Crystal, Space group, Case, Theory, Remark, Result
an isolated pair of neutral Ga and Zr atoms, -, lowest electronic state found, scalar-relativistic r2SCAN, -, energy of the next electron configuration found above the lowest (0.3 Å apart) 0.17 eV; energy of the next electron configuration found above the lowest (0.35 Å apart) 0.19 eV; energy of the next electron configuration found above the lowest (0.4 Å apart) 0.02 eV; energy of the next electron configuration found above the lowest (0.45 Å apart) 0.95 eV; energy of the next electron configuration found above the lowest (0.6 Å apart) 0.45 eV; energy of the next electron configuration found above the lowest (0.7 Å apart) 0.38 eV
zinc-blende SiGe, "F-43m, no. 216", "Sb dopant on a Si site, chemically ordered alloy, most stable configuration at every charge state", hybrid DFT (HSE06), not checked against measurements, "isotropic principal value of the elastic dipole (positive if it expands the crystal) (charge +1, Fermi level at the valence band top) 7.2 eV"
"titanium at a Σ5 coincidence-site-lattice symmetric tilt boundary in fcc Ir, (310) plane and [001] tilt axis", -, 1.07 solute atoms/nm², RPBE, the same calculation in r2SCAN missed its lab check, segregation energy from its most stable site in bulk Ir (negative if bound) (most stable site) -0.21 eV
CH3OH(ads) → CH3O(ads) + H(ads) on Si-terminated Mo3Si(110), -, -, RPBE//rev-vdW-DF2, not checked against measurements, reaction energy (each species adsorbed separately) -0.29 eV
reaction Ru(Me-amd)2* + H* → Ru(Me-amd)* + HMe-amd* on Ru(0001), -, "HMe-amd: N,N'-dimethylacetamidine, Me-amd: N,N'-dimethylacetamidinate", harmonic transition-state theory on optB88-vdW//rev-vdW-DF2, "the same calculation in rev-vdW-DF2 missed its lab check on barriers; the path may rise further; a much lower path may exist; only an estimate, as no saddle converged", "log10 of the forward rate constant in s⁻¹ (200 °C, per site at unit coverages) 0.1; log10 of the forward rate constant in s⁻¹ (300 °C, per site at unit coverages) 2.7; log10 of the forward rate constant in s⁻¹ (400 °C, per site at unit coverages) 4.5; log10 of the backward rate constant in s⁻¹ (300 °C, per site at unit coverages) 6.3"
beta-Ga2O3, C2/m, "N on O's site, charge 0, spin 1/2, on the O site with 3 Ga at a mean 1.87 Å, about Cs symmetry, nucleus: Ga with 6 O at 1.94 to 2.09 Å, 3.47 Å from the atom with the most spin", PBEsol on HSE06 geometries, the isotropic part lacks core polarization, isotropic ⁶⁹Ga hyperfine coupling a -6.81 MHz; axial ⁶⁹Ga hyperfine coupling b (A∥ = a + 2b) 0.34 MHz
fragmentation of LuF into lutetium and fluorine atoms in the vapor phase, -, -, B2GP-PLYP-D3(BJ)//ωB97X-D3(BJ), "not checked against measurements; includes a large, rough spin-orbit shift; an atom's spin-orbit lowering may be too small", bond dissociation energy at 0 K 7.42 eV
amorphous InGaZnO4 (cooled at 3 K/ps), -, "O atom (neighbours Ga at 1.85 Å (which has 4 O), In at 2.09 Å (6 O), In at 2.20 Å (6 O)), defect-free, quenched sample 4, 1 eV broadening, energy scale calibrated to ZnO's measured peak", r2SCAN with a full core hole, such values missed their lab check; a learned potential made the glass, onset of the O K-edge absorption (where the cross-section reaches 0.25 Mb) 531.55 eV; centroid of the O K-edge absorption (over 528 to 548 eV) 538.65 eV; peak energy of the O K-edge absorption (1st of 4 peaks) 533.1 eV; peak energy of the O K-edge absorption (2nd of 4 peaks) 536.6 eV; peak energy of the O K-edge absorption (3rd of 4 peaks) 543.5 eV; peak energy of the O K-edge absorption (4th of 4 peaks) 545.9 eV
Cu, "Fm-3m, no. 225", "one fluorine atom captured by a single vacancy, relative to the vacancy-free host, F adjacent to 12 Cu, HF as F source and H2 as by-product", DFT (r2SCAN), "not checked against measurements; it has a very soft mode at the vacancy, so its vibrations are rough", solution energy (with zero-point energy) 1.99 eV
a-SiO2 (4.1 OH/nm²), -, "reaction C4H12NSi* + H2 → C4H13NSi + H* at a full inhibitor layer of bis(dimethylamino)dimethylsilane (bound by SiMe2(NMe2)2 + H* → SiC4H12N* + C2H7N; 2.1 per nm²), lateral cell area 1.45 nm², under 10 Pa of gas", transition-state theory on ωB97M-V//r2SCAN+rVV10, r2SCAN+rVV10 missed its lab check on layers' densities and losses; one patch of a glass that a learned potential made; the slab has a lower form, Arrhenius activation energy of the reaction from the adsorbed state (250 °C) 2.73 eV; log10 of the rate constant of the reaction from the adsorbed state in s⁻¹ (250 °C) -15.0; log10 of the reverse rate constant in s⁻¹ (250 °C) -3.1; Arrhenius activation energy of desorption of the gaseous product (250 °C) 0.59 eV; log10 of the rate constant of desorption of the gaseous product in s⁻¹ (250 °C) 11.4; log10 of the reaction probability per collision (250 °C) -28.5
Al(CH3CH(CH2)CH3)3(ads) on NiAl(110) terminated by a mixed Al/Ni layer, -, -, rev-vdW-DF2, "this method missed its lab check on binding energies; some starts fell apart, so it may be short-lived", harmonic free energy of adsorption at 10 Pa (200 °C) 0.19 eV; harmonic free energy of adsorption at 10 Pa (300 °C) 0.49 eV; harmonic free energy of adsorption at 10 Pa (400 °C) 0.78 eV
bare β-Si3N4(10-10), -, "etch step HF(g) → F (on 1 Si) + H (on 1 N), with the surface's N-Si parted (HF splitting its H-F bond, starting over Si and N), 1.32 nm² cell", transition-state theory on HSE06-D3(BJ)//r2SCAN+rVV10, not checked against measurements, "log10 of the rate constant of crossing the barrier in s⁻¹ (from the adsorbed state, 25 °C) 11.7; log10 of the rate constant of crossing the barrier in s⁻¹ (from the adsorbed state, 250 °C) 12.0; log10 of the rate constant of crossing the barrier in s⁻¹ (from the adsorbed state, 600 °C) 12.1"
cyclo[CCHCH(O)CHCH] adsorbed on Mo(321), -, -, r2SCAN+rVV10//rev-vdW-DF2, the same calculation in rev-vdW-DF2 missed its lab check, "formation energy (against H2O(g), CH4(g) and H2(g)) 4.32 eV"
SiH2I + I⁺ + 2e⁻ channel in the electron ionization of gas-phase SiH2I2, -, -, r2SCAN-D4//ωB97X-D3(BJ), not checked against measurements, thermochemical threshold energy at 0 K 13.34 eV
wurtzite AlN with Be on 12.5% of the cation sites and compensating vacancies on 4.17% of the N sites, -, "stress-free, one quasi-random Al42Be6N46 cell", r2SCAN+rVV10, -, static permittivity perpendicular to c (at fixed strain) 7.70; static permittivity along c (at fixed strain) 9.30
amorphous SiCN:H dielectric whose H atomic fraction is 21% (represented by Si46N32C26H28), -, "reaction Si-C + H2O → Si-OH + H-C of one molecule with one Si-C bond, one bond selected for low E_TS, r = 1.92 Å, θ(Si–C–X) = 84°/111°/113°, nearest neighbors of attacked Si: 2 N and 2 C, of leaving C: 1 H and 3 Si", PBE0-D3(BJ) on r2SCAN+rVV10 geometries, the glass is a bond-switching model; this glass's gap and easiest reactions may be those of defects; the highest of 2 saddles; a higher saddle may lie on the way, calculated gap of the cell at Γ (at the transition state) 2.81 eV
Si, -, "interstitial Nb, spin-polarized, total moment 3 μB at charge state +2 and 2 μB at charge state +1", DD-r2SCAN, "from an extrapolated curve; such barriers missed their lab check, and real ones can be far lower", classical capture barrier from the configuration-coordinate curves (electron capture at charge +2) 2.02 eV
amorphous Al2O3 with 7.2 OH per nm², -, "reaction O-H* + GeCl4 → O-GeCl3* + HCl, 1.11 nm² cell", optB88-vdW//r2SCAN+rVV10, r2SCAN+rVV10 missed its lab check on barriers; includes a surface proton's move; one patch of a glass that a learned potential made; the slab has a lower form, activation barrier (from the adsorbed state) 0.22 eV
"t-phase (P42/nmc) ZrO2 containing 6.25 at.% La on a cation basis and compensating V_O on 1.56% of the O sites, with La successively filling adjacent cation planes parallel to (001) of the polar phase", -, "Zr30La2O63 supercell, zero stress", r2SCAN+rVV10, this method missed its lab check, mean static permittivity (at fixed strain) 41.4; lowest principal static permittivity (at fixed strain) 21.7; middle principal static permittivity (at fixed strain) 49.3; highest principal static permittivity (at fixed strain) 53.1
one H2O molecule on free-standing monolayer 1H-MoS2 with one Mo vacancy, -, -, rev-vdW-DF2 on r2SCAN+rVV10 geometries, r2SCAN+rVV10 missed its lab check on the few such cases measured, "adsorption energy (in its physisorption well, negative if bound) -0.171 eV"
bare W(110) slab, -, "reaction Hf(NEtMe)4 → C12H31HfN4* + H* (by C-H scission; Hf(NEtMe)4 = tetrakis(ethylmethylamido)hafnium) at a full inhibitor layer of bis(dimethylamino)dimethylsilane (bound by SiMe2(NMe2)2 → SiC4H12N* + C2H6N*; 1.3 per nm²), surface cell area 1.48 nm²", optB88-vdW//r2SCAN+rVV10, "not checked against measurements; a product has no bond to the surface, and might desorb", reaction energy (from the separated reactants to the adsorbed products) -0.12 eV
surface-hydroxylated m-HfO2(-111) (2.3 OH_t and 2.3 OH_br per nm²), -, "surface O atom (bonded to 3 Hf, and to Hf of the adsorbate; 1.2 Å below the adsorbate-free surface's top heavy atom) beside the adsorbed product of the step O-Hf(C5H5)(NMe2)2* + O3 → O-Hf(NMe2)2(C5H5O3)* (earlier: HfCp(NMe2)3 binds at O-H and loses NMe2 as HNMe2), θ = 0.76 nm⁻²", r2SCAN+rVV10, the product may have lower forms, shortest bond length O-Hf 2.21 Å; longest bond length O-Hf 2.29 Å; bond length O-Hf (to the adsorbate) 2.16 Å
the gas-phase dissociative electron attachment e⁻ + ScCp2 → ScCp + Cp⁻, -, -, ωB97M-V//ωB97X-D3(BJ), not checked against measurements, thermochemical threshold energy at 0 K 2.78 eV
"Ge(111), with one F on each top Ge atom", -, "etch step (*Ge)2GeF2 + HF(g) → (*Ge)GeF3 + *GeH (HF breaking the Ge-Ge back bond; once the site has reacted with 1 F2), 1.25 nm² cell", r2SCAN+rVV10, "an adsorbed atom starts beneath the surface; its k-points omit Γ, so the gap may be too wide; other bonds change too", calculated gap of the thin slab with its surface states (at the transition state) 1.07 eV; calculated gap of the thin slab with its surface states (with the products adsorbed) 1.49 eV